Calculated properties

* Sn2STe [R-3m, no. 166]: LDA volume 26.6 Å³/atom
* CsKSn2P2 [P3m1, no. 156], 2 + 2 superlattice: PBEsol volume 30.6 Å³/atom
* FeNiB2 [Amm2]: PBEsol volume 7.8 Å³/atom
* PdPtGeSi [Pmn21, no. 31], 2 + 2 superlattice: PET-OMat-S (machine-learned potential) volume 16.0 Å³/atom